{"compound": "γ′-Pt3Al", "system": "ε_biax = -3.6% in the (001) plane, all other strains zero", "method": "PBEsol", "remark": "without LO-TO splitting", "top zone-centre optical mode [cm⁻¹]": 277}